Ga₂O₃(100) (C2/m) covered by AgAlS₂(101) (I4̄2d)
functional: r2SCAN+rVV10
separation work: 0.764 J/m^2
shortest distance across the interface: 1.82 Å
interfacial dipole energy: 1.20 eV

Im-3m Fe(110) on Imma MgB7(010)
functional: r2SCAN+rVV10
remark: this method failed a lab check: work of separation
separation work: 2.69 J/m^2

vertical GaS/BiOI heterostructure of monolayers
functional: HSE06 with r2SCAN's spin-orbit shift
calculated bandgap of BiOI: 2.01 eV
calculated bandgap of GaS: 3.30 eV

I4/mmm Na2HgO2(001) on P-1 HfZrO4(001) [baddeleyite (001)]
functional: r2SCAN+rVV10 with HSE06 band edges
hole barrier from Na₂HgO₂ into HfZrO₄: 1.30 eV
electron barrier from HfZrO₄ into Na₂HgO₂: -1.28 eV

Fm-3m LiBr(100) on R-3m NaLuS2(10-14)
functional: r2SCAN+rVV10 with HSE06 band edges
hole barrier from LiBr into NaLuS₂: -1.22 eV
electron barrier from NaLuS₂ into LiBr: 1.66 eV

BaZnF₄(010) (Cmc2₁) covered by Al(100) (Fm3̄m)
functional: r2SCAN+rVV10
remark: this method failed a lab check: work of separation
separation work: 0.351 J/m^2

InGaAs₂(100) (P4̄m2) [zincblende (110)] covered by PbS(100) (Fm3̄m), lattice match 4
functional: r2SCAN+rVV10
separation work: 0.397 J/m^2
shortest distance across the interface: 2.65 Å
interfacial dipole energy: -0.590 eV

PbS(110) (Fm3̄m)/PbTiO₃(210) (P4mm) heterojunction, lattice match 3
functional: r2SCAN+rVV10 with HSE06 band edges
hole barrier from PbS into PbTiO₃: 1.22 eV
electron barrier from PbTiO₃ into PbS: -1.20 eV